Computed values

LAK on r²SCAN geometries predicts that a Ga atom (bonded to 4 O; 3.53 Å from the defect) at interstitial H (charge +1; as a hydroxyl; nearest metals In at 2.6 Å, In at 2.6 Å, Zn at 2.8 Å, In at 2.8 Å and Zn at 3.0 Å) in low-density a-InGaZnO4 (ρ = 4.75 g/cm³) (remark: such values missed their lab check; a learned potential made the glass; the sign means little, as η is near 1) has a gallium-71 quadrupolar coupling C_Q of -11.8 MHz.